First-principles data

r²SCAN+SOC run on RbTl2VI6 [R3] finished: magnetic anisotropy constant = -0.17 MJ/m³, magnetic anisotropy energy = -0.44 meV per magnetic atom